crystal	space group	theory	result
BaSrSb3	Imm2	r²SCAN+rVV10	D_calc 5.75 g/cm^3; decomposition energy ΔE_d (compound minus competing phases) 43 meV/atom; atomization energy per atom 3.48 eV per atom; total density of states (TDOS) at E_F 0.40 per eV per atom
CsAuS	Cmcm	DFT-r2SCAN	D_calc 5.90 g/cm^3; decomposition energy ΔE_d (compound minus competing phases) -30 meV/atom; atomization energy per atom 3.27 eV per atom
MgBe2AlN3	P6_3mc	DFT-r2SCAN	D_calc 3.14 g/cm^3; decomposition energy ΔE_d (compound minus competing phases) 44 meV/atom; atomization energy per atom 5.18 eV per atom
SrCd2In2	I4/mmm	DFT-PBEsol	D_calc 6.78 g/cm^3; total density of states (TDOS) at E_F 0.41 per eV per atom